Calculations on LaNiPdSb2 (P4/nmm) with r2SCAN yield a calculated band gap including spin-orbit coupling of 0.00 eV.
With r2SCAN, we obtain for Pd₃Te (I-4) a calculated band gap including spin-orbit coupling of 0.00 eV. Measurements on Pd3Te (phase not stated) find a band gap of 0 eV (a metal, no gap).
With r2SCAN, we obtain for Ca2In4Sn3 (C2/m) a calculated band gap including spin-orbit coupling of 0.00 eV.
Calculations on SrGaSb (Pnma) with HSE06 yield a calculated band gap including spin-orbit coupling of 0.00 eV.